compound	space group	system	method	remark	formation enthalpy [eV]
intermetallic SrNb6Sn6	#191	neutral Sn vacancy (site 3 of 3), 26-atom cell, from the pure elements	r2SCAN meta-GGA	-	3.16
indium gallium nitride In2Ga3N5	#44	neutral Ga vacancy (site 2 of 2), 30-atom cell, from the pure elements	HSE06 hybrid DFT	-	7.80
Ga2TeS	-	neutral S vacancy in a sheet, 32-atom cell, from the pure elements	HSE06 hybrid DFT	doubtful: it includes the strain energy of another functional's geometry	2.98
manganese gallium germanide MnGaGe	#139	neutral Mn self-interstitial, 30-atom cell, from the pure elements	MACE-MPA-0 (machine-learned potential)	-	0.64
Pb4SeTe3	#47	neutral O interstitial defect, 32-atom cell, from the pure elements	r2SCAN+rVV10	doubtful: it includes the strain energy of another functional's geometry	-0.85
GaAl6P3As4	#44	neutral Ga antisite on the As site (site 4 of 4), 28-atom cell, from the pure elements	PET-OMat-S (machine-learned potential)	-	2.82
TaZrS4	P2/m	neutral Ta interstitial, 24-atom cell, from the pure elements	r2SCAN+D3(BJ)-ATM+SOC	doubtful: it includes the strain energy of another functional's geometry	-0.29
Sr3Zn8Ga3	C2/m	neutral B interstitial, 28-atom cell, from the pure elements	WC	doubtful: it includes the strain energy of another functional's geometry	0.08
Cd2Hg3Se2Te3	#8	neutral Se antisite on the Te site (next to 1 Cd and 3 Hg), 30-atom cell, from the pure elements	rSCAN	doubtful: it includes the strain energy of another functional's geometry	-0.20
Rb2SiH5F	#107	neutral F vacancy, 36-atom cell, from the pure elements	AM05	doubtful: it includes the strain energy of another functional's geometry	5.71
tin silicide SnSi15	#156	neutral Si vacancy (site 9 of 15), 64-atom cell, Si-rich	r2SCAN meta-GGA	doubtful: the cells may differ in a second way, such as a distortion that only some of them made, so their differences needn't come from the stated change	3.42
BaScAuS3	Cmcm	neutral Au-on-S antisite (3-fold site), 36-atom cell, from the pure elements	HSE06 hybrid DFT	doubtful: it includes the strain energy of another functional's geometry	3.34
tantalum tungsten molybdenum selenide Ta2WMoSe8	#1	neutral Mo antisite on the Se site (site 7 of 8), 24-atom cell, from the pure elements	rVV10	-	3.69
zirconium germanide Zr5Ge3	#69	neutral Zr vacancy (site 1 of 3), 32-atom cell, Ge-rich	optPBE-vdW	doubtful: it includes the strain energy of another functional's geometry	0.98
sodium iridium sulfide NaIrS2	#166	neutral Na antisite on the Ir site, 28-atom cell, from the pure elements	GGA-PBEsol	-	0.00
intermetallic Mg3Hf2	#166	neutral Mg self-interstitial, 35-atom cell, Mg-rich	GGA-PBEsol	-	2.51
Li2ZnGeO4 (lithium zinc orthogermanate)	#31	neutral Ge vacancy, 32-atom cell, from the pure elements	PET-OMat-S (machine-learned potential)	-	11.13
intermetallic LaY4Al5	#123	neutral Y antisite on the Al site (14-fold site), 40-atom cell, from the pure elements	r2SCAN+SOC	doubtful: it includes the strain energy of another functional's geometry	1.58
hafnium zirconium nickel antimonide Hf2ZrNi4Sb4	#121	neutral Sb antisite on the Hf site, 33-atom cell, from the pure elements	BEEF-vdW	doubtful: it includes the strain energy of another functional's geometry	3.04
Ta3MoAs4P4	#8	neutral Ta vacancy (next to 5 As, 3 P and 3 Ta), 36-atom cell, from the pure elements	HSE06 hybrid DFT	doubtful: it includes the strain energy of another functional's geometry	5.27
vanadium palladium sulfide VPdS2	#187	neutral Pd vacancy, 36-atom cell, from the pure elements	PET-OMAD-S (machine-learned potential)	-	1.17
intermetallic Pt3Au2	#164	neutral Au vacancy, 35-atom cell, Au-rich	OFR2	doubtful: it includes the strain energy of another functional's geometry	0.69
Sc6ZnIn	P4/mmm	neutral In vacancy, 32-atom cell, from the pure elements	GGA-PBEsol	-	3.78
intermetallic PtNi5Al6	#47	neutral Pt antisite on the Al site (next to 6 Al, 6 Ni and 2 Pt), 24-atom cell, from the pure elements	DFT-LDA	doubtful: it includes the strain energy of another functional's geometry	0.67